(11-20) Ni$_{3}$Cu$_{3}$Al$_{2}$ surface (R-3m, No. 166), film thickness 4.1 Å / DFT-PBE / WF 4.71 eV
Ni2CuAl3 (Cmmm), (010) surface, 6.1 Å film / DFT-PBEsol / WF 4.71 eV
(100) rutile tungsten dioxide surface (P4$_{2}$/mnm, No. 136), film thickness 12.5 Å / revPBE / WF 5.64 eV; vs lab value: WO2 (P21/c): work function 4.95 eV
(11-20) CoCuSi$_{4}$ surface (R-3m, No. 166), film thickness 7.7 Å / DFT-PBE / WF 4.57 eV
CaPd2P2 (I4/mmm), (100) surface, 4.1 Å film / DFT-PBEsol / WF 4.04 eV
(010) MoGeO$_{4}$ surface (Cmmm, No. 65), film thickness 10.1 Å / DFT-PBE (remark: not the ground state) / WF 5.13 eV
(101) CoNiSi$_{4}$ surface (P4/mmm, No. 123), film thickness 12.3 Å / DFT-PBEsol / WF 4.96 eV
(010) PdNiGaAs surface (Pmn2$_{1}$, No. 31), film thickness 5.6 Å / DFT-PBEsol / WF 5.00 eV
(100) NbAsP surface (C2/m, No. 12), film thickness 12.1 Å / DFT-PBEsol / WF 4.65 eV
barium monosilicide (BaSi) (Cmcm, No. 63), (100) surface plane, film thickness 9.9 Å / DFT-PBEsol / WF 2.69 eV
HfSSe, neutral $\mathrm{V_{Se}}$ center in a sheet, cell size N$_{atoms}$ = 36 / DFT-PBE (remark: doubtful) / WF 4.76 eV
(11-20) TiNb$_{4}$AlC$_{2}$ surface (P-6m2, No. 187), film thickness 7.7 Å / vdW-DF-cx / WF 3.19 eV
Li$_{3}$InGa, (11-20)-cut slab, roughly 9 angstroms thick / DFT-PBE / WF 3.80 eV
(111) NiCu$_{2}$ surface (Fm-3m, No. 225), film thickness 19.0 Å / DFT-r2SCAN / WF 5.00 eV
(0001) InAu$_{3}$O$_{2}$ surface (R-3m, No. 166), film thickness 13.5 Å / DFT-PBEsol / WF 4.57 eV
(110) AuPt surface (P4/mmm, No. 123), film thickness 9.9 Å / DFT-PBEsol / WF 5.67 eV
TiSSe (P3m1, No. 156), freestanding sheet, 5-layer stack / DFT (LDA) (remark: doubtful) / WF 5.80 eV
(100) TaAsP surface (C2/m, No. 12), film thickness 11.9 Å / DFT-PBE / WF 4.66 eV
ZrTiSe2Te2 (Pm), sheet, 2 layers / DFT (LDA) (remark: doubtful) / WF 5.13 eV
(110) MnCoCuAl surface (P4mm, No. 99), film thickness 8.3 Å / DFT-PBEsol (remark: not the ground state) / WF 4.66 eV
BaSrRuO4 (I4mm), (100) surface, 9.7 Å film / PW91 / WF 2.74 eV
(010) HfZrSi$_{2}$ surface (Pmc2$_{1}$, No. 26), film thickness 10.5 Å / DFT-PBEsol / WF 3.93 eV
1T-titanium diselenide, freestanding sheet, 3-layer stack / rev-vdW-DF2 / WF 5.55 eV
TiVSi4 (P2/c), (001) surface, 8.1 Å film / DFT (LDA) / WF 4.38 eV